Calculated properties

## Ag2Te2S in C2/m
r2SCAN meta-GGA results
volume: 27.3 Å³/atom

## HgSb2SeSCl2 in Cm, (100) in-plane biaxial strain of +1%
DD-RSH-CAM results
remark: doubtful: the step to a band edge, which was taken from another method's bands, may not hold here
calculated band gap: 1.85 eV

## C16H10O4S10 in P-1, at 2 GPa
PET-MAD-S 1.6+D3(BJ) (machine-learned potential) results
remark: without LO-TO splitting
maximum zone-center phonon frequency (no LO-TO splitting): 3205 cm^-1

## V2Ta2SrO11 in Cm
PET-MAD-S 1.6 (machine-learned potential) results
remark: without LO-TO splitting
maximum zone-center phonon frequency (no LO-TO splitting): 999 cm^-1

## MgMn2B2 in I4/mmm
TM results
volume: 9.8 Å³/atom

## KFr3Br4 in Cmmm
rSCAN results
average electron effective mass: 0.36 m0

## ordered Ca2Zn0.5Cd0.5 in P4/nmm
DFT (PBEsol) results
heat of formation: -0.20 eV per atom

## Co2SrO3 in Cmmm, shear strain of +1.12% between the [001] and [010] directions
r2SCAN meta-GGA results
remark: doubtful
maximum atom-resolved spin moment: 1.239 Bohr magnetons

## ZnFe2CrN in P4/mmm
AM05 results
net spin moment: 0.67 Bohr magnetons per atom

## AuUCsTe3 in Cmcm, (010) in-plane biaxial strain of +1.2%
DFT (PBEsol) results
lattice parameter a: 4.371 Å
lattice parameter b: 16.70 Å
c: 11.28 Å
D_calc: 7.673 g/cm3
average nearest-neighbor distance ⟨d_NN⟩: 2.961 Å
min. Au–1NN distance: 2.728 Å

## ZnAg2SiS4 in Pc, -1.5% uniaxial strain parallel to [010]
r2SCAN meta-GGA results
directional harmonic mean hole mass ⟨1/m_h*⟩⁻¹: 0.912 m0
E(ε) − E(0): 0.809 meV/atom
uniaxial normal stress (compression negative): -0.765 GPa

## Au2TlSb in P4/mmm
r2SCAN meta-GGA results
heat of formation: -0.03 eV per atom